Task: estimate the transition-state theory with Eckart tunneling on PW6B95-D3(BJ)//ωB97X-D3(BJ) result for the gas-phase reaction HCl + cyclo[CH2SiH2CH2SiH2] → CH3SiH2CH2SiH2Cl (second reactant: a molecular model of a carbosilane ring of two Si; surface modeled: a low-k organosilicate) (remark: not checked against measurements).
Answer: log₁₀[k_∞(100 °C)/(cm³ molec⁻¹ s⁻¹)] -28.0, log₁₀[k_∞(200 °C)/(cm³ molec⁻¹ s⁻¹)] -24.7, log₁₀[k_∞(300 °C)/(cm³ molec⁻¹ s⁻¹)] -22.6 and log₁₀[k_∞(400 °C)/(cm³ molec⁻¹ s⁻¹)] -21.0

Q: What does r²SCAN give for the vacancy–F complex (V_Si–F_i) in zinc-blende Si0.5Ge0.5 (ordered-alloy cell, N↑ − N↓ equivalent to 1 μB with defect charge 0 and 2 μB with defect charge -1) (remark: the same atoms are lower as another defect; the spin is unsure; such values missed their lab check)?
A: The Franck–Condon shift d_FC in charge state 0, from the geometry of charge state -1 is 0.08 eV, the HR factor, q = 0, starting at the q = -1 geometry is 6.0, the effective harmonic phonon energy of the q = 0 potential energy curve in the 0/-1 configuration coordinate diagram is 13 meV, the Franck–Condon shift d_FC in charge state -1, from the geometry of charge state 0 is 0.10 eV, the HR factor, q = -1, starting at the q = 0 geometry is 7.2 and the effective harmonic phonon energy of the q = -1 potential energy curve in the 0/-1 configuration coordinate diagram is 14 meV.